Simulation summary

DFT (PBEsol) predicts that AlB3P2As2 (P3m1) has a N(E) within ~0.2 eV of E$_F$ of 0.216 states/eV per atom.

HSEsol gives LiLa2RuO6 (C2/m) (remark: not the ground state; doubtful) an average electron effective mass of 1.09 m_0.

DFT (PBEsol) gives ZnBeSe$_2$ (I$\bar{4}$2d) (+1.5% [110]/[001] shear strain) a static dielectric constant ε$_0$ of 9.2.

HISS predicts that MnFeZn$_4$ (P4/mmm) (-0.8% uniaxial strain parallel to [100]) has a N(E) within ~0.2 eV of E$_F$ of 0.212 states/eV per atom, a spin polarisation near the Fermi level of -11.07 %, a maximum spin magnetic moment on a single atom of 4.326 μ_B, an E(ε) − E(0) of 0.520 meV per atom and a uniaxial stress (tension positive) of -1.505 GPa.